Computed values

RbPb2Br5 in I4/mcm was studied in r2SCAN+rVV10, where its Rb RMS displacement per axis at 298 K equals 0.163 Å, its Pb RMS displacement per axis at 298 K equals 0.155 Å and its Br RMS displacement per axis at 298 K equals 0.146 Å.
Ti3SeCl7 in P3 (at 600 K) was studied in r2SCAN+U+rVV10, where its κ$_{L}$ along a in a single 100 nm grain equals 1.8 W/m-K, its lattice thermal conductivity κ$_{L}$ of an individual 100 nm crystallite along the b axis equals 1.8 W/m-K and its κ$_{L}$ along c in a single 100 nm grain equals 0.43 W/m-K.
Within r2SCAN meta-GGA, Ga3O3(AsO4) in R3m is found to have a single-crystal elastic constant C11 of 234 GPa, a single-crystal elastic constant C12 of 105 GPa, a single-crystal elastic constant C13 of 127 GPa, a single-crystal elastic constant C33 of 272 GPa, a single-crystal elastic constant C44 of 70.8 GPa and a single-crystal elastic constant C14 of -4.8 GPa.
Within r2SCAN meta-GGA, lanthanum yttriate (LaYO$_{3}$) in Ibca is found to have a La RMS displacement per axis at 298 K of 0.071 Å, an Y RMS displacement per axis at 298 K of 0.067 Å and an O RMS displacement per axis at 298 K of 0.084 Å.
Within r2SCAN meta-GGA, tribarium silicate (Ba$_{3}$SiO$_{5}$) in I4/mcm is found to have a Fröhlich coupling constant α for electrons of 6.44, a Fröhlich polaron coupling constant for holes of 6.24 and an average LO phonon energy of 45 meV.
Within r2SCAN meta-GGA, SrAsO$_{3}$ in P1 is found to have a vib. free energy (50 K) of 62 meV atom⁻¹, a vib. free energy (100 K) of 59 meV atom⁻¹, a vib. free energy (200 K) of 45 meV atom⁻¹, a vib. free energy (298 K) of 23 meV atom⁻¹, a vib. free energy (600 K) of -81 meV atom⁻¹ and a vib. free energy (1000 K) of -273 meV atom⁻¹.
Within HSE06 with spin–orbit coupling, electrons as charge carriers in Ca$_{4}$Nb$_{2}$O$_{9}$ in P2$_{1}$/c is found to have a thermoelectric power at 300 K and a carrier density of 1e+18 cm⁻³ of -549 μV K⁻¹, a thermoelectric power at 300 K and a carrier density of 1e+19 cm⁻³ of -355 μV K⁻¹, a thermoelectric power at 300 K and a carrier density of 1e+20 cm⁻³ of -190 μV K⁻¹ and a thermoelectric power at 300 K and a carrier density of 1e+21 cm⁻³ of -84 μV K⁻¹.
Ba$_{3}$MoO$_{6}$ in P2$_{1}$/c was studied in r2SCAN meta-GGA, where its highest infrared-active longitudinal optical mode frequency equals 668 cm-1.
Within r2SCAN with spin–orbit coupling, K$_{4}$BeAs$_{2}$ in R$\bar{3}$m (remark: The undoped crystal's own electrons and holes change the coefficient by 10 μV/K or more up to 10¹⁸ per cm³ at 900 K, and the second set's often at heavier doping and lower temperature too. Those values hang on the gap, and on giving electrons and holes the same relaxation time. r2SCAN usually makes a gap too narrow. HSE06 gives these bands a gap of 1.55 eV; The holes are so heavy that they may hop rather than move in bands, which the calculation assumes) is found to have an intrinsic a-axis thermopower at 900 K of -648 μV K⁻¹ and a Seebeck coefficient along c at zero doping and T = 900 K of -735 μV K⁻¹.
Within r2SCAN meta-GGA, Ba$_{2}$BiAlO$_{6}$ in Fm$\bar{3}$m (remark: without LO-TO splitting) is found to have a maximum zone-center phonon frequency (no LO-TO splitting) of 680 cm-1.
Sr$_{4}$BiPO in I4mm was studied in r2SCAN+rVV10, where its energy above hull (E$_{hull}$) equals 3 meV atom⁻¹, its E$_{coh}$ per atom equals 4.16 eV per atom, its theoretical density equals 4.96 g/cc and its E$_{form}$ (SOC) equals -1.762 eV per atom.
MgCd$_{4}$S$_{5}$ in I$\bar{4}$ was studied in r2SCAN and r2SCAN+rVV10, where its clamped-ion dielectric permittivity ε(∞) equals 5.04, its ionic permittivity equals 3.20, its refractive index (RI) equals 2.24, its linear birefringence equals 0.000, its reflectance in the transparent region below the gap equals 0.147 and its electronic polarisability equals 33.5 Å³ per formula unit.
Electrons as charge carriers in Ba$_{2}$ZrSe$_{2}$S$_{2}$ in I4/mmm was studied in r2SCAN with spin–orbit coupling (remark: The undoped crystal's own electrons and holes change the coefficient by 10 μV/K or more up to 10¹⁸ per cm³ at 600 K and up to 10¹⁹ at 900 K, and the second set's often at heavier doping and lower temperature too. Those values hang on the gap, and on giving electrons and holes the same relaxation time. r2SCAN usually makes a gap too narrow. HSE06 gives these bands a gap of 1.03 eV), where its thermoelectric power at 300 K and a carrier density of 1e+18 cm⁻³ equals -449 μV K⁻¹, its thermoelectric power at 300 K and a carrier density of 1e+19 cm⁻³ equals -251 μV K⁻¹ and its thermoelectric power at 300 K and a carrier density of 1e+20 cm⁻³ equals -69 μV K⁻¹.
Within r2SCAN+U, elpasolite Rb$_{2}$NaFeF$_{6}$ is found to have a constant-volume specific heat (Cv, 298 K) of 0.609 J/(g K).
Electrons as charge carriers in stannic selenite (Sn(SeO$_{3}$)$_{2}$) in P2$_{1}$/c was studied in HSE06 with spin–orbit coupling, where its thermoelectric power at 300 K and a carrier density of 1e+18 cm⁻³ equals -555 μV K⁻¹, its thermoelectric power at 300 K and a carrier density of 1e+19 cm⁻³ equals -359 μV K⁻¹, its thermoelectric power at 300 K and a carrier density of 1e+20 cm⁻³ equals -175 μV K⁻¹ and its thermoelectric power at 300 K and a carrier density of 1e+21 cm⁻³ equals -48 μV K⁻¹.
Holes in SrLa$_{2}$Se$_{4}$ in I$\bar{4}$2d was studied in HSE06 with spin–orbit coupling, where its thermoelectric power at 600 K and a carrier density of 1e+18 cm⁻³ equals 626 μV K⁻¹, its thermoelectric power at 600 K and a carrier density of 1e+19 cm⁻³ equals 429 μV K⁻¹, its thermoelectric power at 600 K and a carrier density of 1e+20 cm⁻³ equals 246 μV K⁻¹ and its thermoelectric power at 600 K and a carrier density of 1e+21 cm⁻³ equals 108 μV K⁻¹.